Calculated properties

| Crystal | Symmetry | System | Functional | Work function Φ [eV] |
|---|---|---|---|---|
| B19 MoRh | Pmma | (001) surface, 19.1 Å film | HISS | 4.78 |
| Rh<sub>5</sub>Pd (110) | P4/mmm, no. 123 | 5.7 Å film | DFT-r2SCAN | 4.96 |